Calculated properties

MnP-type WP (Pnma), +2% biaxial strain in the (010) plane, other dimensions held by PET-OMat-S (machine-learned potential) → lowest optical phonon at the zone centre (negative if imaginary) 103.0 cm⁻¹
NbRh3 (Pm-3m, no. 221), -2% equibiaxial strain in (111) by PBEsol → lowest optical phonon at the zone centre (negative if imaginary) 149.5 cm⁻¹
PdPt (R-3m, no. 166) by r2SCAN → lowest optical phonon at the zone centre (negative if imaginary) 53.44 cm⁻¹
MnAl (manganese aluminum) (Pm-3m, no. 221), (110)-plane biaxial strain: +1.6%, cell clamped out of plane by PBEsol → lowest optical phonon at the zone centre (negative if imaginary) 318.6 cm⁻¹
NaMgRhH6 (F-43m, no. 216) by AM05 → lowest optical phonon at the zone centre (negative if imaginary) 142.8 cm⁻¹, mean electronic relative permittivity 4.659, long-wavelength refractive index (mean over directions) 2.158, birefringence (extraordinary less ordinary index) 0.000
HfZr4 (Immm, no. 71), +1% equibiaxial strain in (010) by r2SCAN → lowest optical phonon at the zone centre (negative if imaginary) 72.88 cm⁻¹
Y6InSnC2 (Fm-3m, no. 225) by LDA → lowest optical phonon at the zone centre (negative if imaginary) 59.03 cm⁻¹
MgPt5 (Cmmm) by PET-OMAD-S (machine-learned potential) → lowest optical phonon at the zone centre (negative if imaginary) 92.08 cm⁻¹
WSnS2Se2 (P-6m2, no. 187) by LDA → lowest optical phonon at the zone centre (negative if imaginary) 15.26 cm⁻¹
MgAl2Te4 (I422) by PET-OMAD-S (machine-learned potential) → lowest optical phonon at the zone centre (negative if imaginary) -88.28 cm⁻¹
AuPdCuSn (I-4m2, no. 119) by r2SCAN → lowest optical phonon at the zone centre (negative if imaginary) 67.39 cm⁻¹
InGaB2N4 (I-42m, no. 121), +0.8% equibiaxial strain in (110) by PBEsol → lowest optical phonon at the zone centre (negative if imaginary) 201.6 cm⁻¹, mean lattice thermal conductivity at 300 K 33.10 W/(m K), mean lattice thermal conductivity at 300 K with a single isotope of each element 33.62 W/(m K)
AcLuS3 (Cmcm, no. 63), in the AcLuSe3 lattice by MACE-MPA-0 (machine-learned potential) → lowest optical phonon at the zone centre (negative if imaginary) 35.28 cm⁻¹
RbNiAsF6 (P3, no. 143), in the RbNiSbF6 lattice by HSE06 → lowest optical phonon at the zone centre (negative if imaginary) 53.47 cm⁻¹
α-magnesium chloride by PET-MAD-S 1.6+D3(BJ) (machine-learned potential) → lowest optical phonon at the zone centre (negative if imaginary) 161.7 cm⁻¹
Cs3PS3 (R3m, no. 160) by r2SCAN+D4 → lowest optical phonon at the zone centre (negative if imaginary) 43.62 cm⁻¹, mean electronic relative permittivity 3.748, long-wavelength refractive index (mean over directions) 1.936, birefringence (extraordinary less ordinary index) -0.081